Formula	Space group	Functional	Remark	top zone-centre optical mode [cm^-1]
KLiSnS2	C2/m	optB88-vdW	without LO-TO splitting	451